formula	symmetry	case	functional	lowest zone-center optical phonon frequency (negative if imaginary) [cm-1]
TiTeSe4	C2/m	in the ZrTeSe4 lattice	r2SCAN+D3(BJ)	-40.07
ZnIn4N4S	R3m	+2% biaxial strain in the (0001) plane	PET-OMAD-S (machine-learned potential)	43.28